Calculated properties

We ran r2SCAN on Li3Ni4Ge2 [P-3m1] (remark: the magnetic order is undecided) and found that its largest local moment is 0.16 μB, its magnetic polarization J is 0.05 T, its Fermi-level spin polarization magnitude is 14 % and its ferromagnetic stabilization energy relative to the lowest competing magnetic order is 2 meV per magnetic atom. We ran r2SCAN on Zn15IrO12S4 [Cm, No. 8] (remark: the magnetic order is undecided) and found that its largest local moment is 0.48 μB, its magnetic polarization J is 0.03 T and its ferromagnetic stabilization energy relative to the lowest competing magnetic order is -2 meV per magnetic atom. When Ag16Sn7MoTe16Se8 [Pm, No. 6] is calculated with r²SCAN+rVV10 (remark: the magnetic order is undecided), the largest local moment is 1.26 μB, the magnetic polarization J is 0.00 T and the ferromagnetic stabilization energy relative to the lowest competing magnetic order is -1 meV per magnetic atom. We ran r2SCAN on La17FeSn6O36 [P1, No. 1] (remark: the magnetic order is undecided) and found that its largest local moment is 3.64 μB, its magnetic polarization J is 0.06 T and its ferromagnetic stabilization energy relative to the lowest competing magnetic order is 0.0 meV per magnetic atom. When MoFe31Pd32 [I4/mmm, No. 139] is calculated with r2SCAN, the largest local moment is 3.30 μB, the magnetic polarization J is 1.42 T, the Fermi-level spin polarization magnitude is 56 % and the ferromagnetic stabilization energy relative to the lowest competing magnetic order is 18 meV per magnetic atom. We ran r2SCAN on cupric arsenate (Cu3(AsO4)2) [P-1, No. 2] and found that its largest local moment is 0.69 μB, its magnetic polarization J is 0.00 T and its ferromagnetic stabilization energy relative to the lowest competing magnetic order is -21 meV per magnetic atom. We ran r2SCAN on La28IrPd11 [Cm, No. 8] (remark: the magnetic order is undecided) and found that its largest local moment is 0.07 μB, its magnetic polarization J is 0.00 T, its Fermi-level spin polarization magnitude is 1 % and its ferromagnetic stabilization energy relative to the lowest competing magnetic order is 2 meV per magnetic atom. We ran r2SCAN on Y3ZrO6 [P21/m, No. 11] and found that its largest local moment is 0.24 μB, its magnetic polarization J is 0.00 T and its ferromagnetic stabilization energy relative to the lowest competing magnetic order is -64 meV per magnetic atom. When Ba8PrCr7F40 [P1] is calculated with r²SCAN+U (remark: 4f moments left out; the magnetic order is undecided), the largest local moment is 2.38 μB, the magnetic polarization J is 0.04 T and the ferromagnetic stabilization energy relative to the lowest competing magnetic order is -0.6 meV per magnetic atom. When GdYCu4 [Imm2, No. 44] is calculated with r2SCAN, the largest local moment is 7.12 μB, the magnetic polarization J is 0.00 T, the Fermi-level spin polarization magnitude is 0.00 % and the ferromagnetic stabilization energy relative to the lowest competing magnetic order is -4 meV per magnetic atom. We ran r²SCAN+U on BaV10O17 [C2/c, No. 15] (remark: the magnetic order is undecided) and found that its largest local moment is 1.48 μB, its magnetic polarization J is 0.38 T and its ferromagnetic stabilization energy relative to the lowest competing magnetic order is -19 meV per magnetic atom. We ran r²SCANh on Ba16Zr3Ti12WO48 [R3m, No. 160] (remark: the magnetic order is undecided) and found that its largest local moment is 0.69 μB and its magnetic polarization J is 0.02 T. When Ag7Cd4ZnGe4S16 [P1, No. 1] is calculated with r²SCANh, the largest local moment is 0.13 μB and the magnetic polarization J is 0.01 T. We ran r2SCAN on Hf2TcCo [Fm-3m, No. 225] and found that its largest local moment is 1.21 μB, its magnetic polarization J is 0.00 T, its Fermi-level spin polarization magnitude is 0.00 % and its ferromagnetic stabilization energy relative to the lowest competing magnetic order is -58 meV per magnetic atom. When La2Cu3 [Cmcm, No. 63] is calculated with r2SCAN (remark: the magnetic order is undecided), the largest local moment is 0.10 μB, the magnetic polarization J is 0.03 T and the Fermi-level spin polarization magnitude is 10 %. When iron tetraboride (FeB4) [Pnnm, No. 58] is calculated with r²SCAN+rVV10 (remark: the magnetic order is undecided), the largest local moment is 0.13 μB, the magnetic polarization J is 0.06 T, the Fermi-level spin polarization magnitude is 57 % and the ferromagnetic stabilization energy relative to the lowest competing magnetic order is 2 meV per magnetic atom.